First-principles data

## Cu2PdSn (space group R3m), at 2.5 GPa
DFT (PBEsol) results
atomic volume: 14.3 Å³/atom